Compound, Space group, System, Method, Vacuum work function [eV], measured
IrO2, P42/mnm, "(100) surface, 4.5 Å film", PBE, 6.0, -
Cu3Au-type Ni3Pt (111) surface, -, film 10.6 angstroms in thickness, r²SCAN, 4.9, -
NiRuSi4, -, "(101)-oriented film, slab thickness ca. 13 Å, Miller indices {111} in the underlying cubic lattice, Ge substitution at the outermost Si positions", vdW-DF-cx, 4.6, -
Zr5C2N3 (100) surface, C2/m, film 14.6 angstroms in thickness, PBEsol, 2.7, -
B2 FeCo (110) surface, -, film 4.0 angstroms in thickness, r²SCAN, 4.7, -
In2PSb (11-20) surface, R-3m, film 7.9 angstroms in thickness, PBEsol+SOC, 4.6, -
NiIr2Si6 (100) surface, I4/mmm, film 7.9 angstroms in thickness, PBEsol, 4.9, -
AlNi, -, "(110)-oriented film, approx. thickness 8 Å, Ti instead of the outermost Al", revPBE, 3.9, -
Pt4Os (10-11) surface, R-3m, film 9.5 angstroms in thickness, LDA, 5.8, -
CoIrGeSi (100) surface, P21, film 9.4 angstroms in thickness, PBE, 4.6, -
TiHf2CN2 (010) surface, Imm2, film 6.8 angstroms in thickness, LDA, 3.0, -
Nb2As3P, -, "(010)-oriented film, ~8 Å thick, indexed on the ordered crystal's axes", PBEsol, 4.5, -
NbWSi4, -, "(001)-oriented film, approx. thickness 12 Å, As instead of the outermost Si", PBEsol, 4.8, -
AlSb (100) surface, I-4m2, film 5.5 angstroms in thickness, r²SCAN, 4.2, "AlSb (zincblende, F-43m): work function = 4.86 eV"
AlAg2Sc (110) surface, Fm-3m, film 6.9 angstroms in thickness, PBE, 3.6, -
rutile-type PdF2 (001) surface, P42/mnm, film 8.7 angstroms in thickness, PBEsol, 5.5, -